bare ruthenium(0001), reaction Ru(EtCp)2 → C14H17Ru* + H* (by C-H scission; Ru(EtCp)2 = bis(ethylcyclopentadienyl)ruthenium) at a full inhibitor layer of (3-aminopropyl)triethoxysilane (bound by APTES → SiC9H22NO3* + ½ H2; 1.3 per nm²), less one molecule per cell,, slab cell with a surface area of 1.57 nm²
functional: r2SCAN+rVV10
q_Bader of the reacting Ru atom at the transition state: 0.10 e
q_Bader of the reacting C atom at the transition state: -0.27 e
q_Bader of the reacting H atom at the transition state: -0.03 e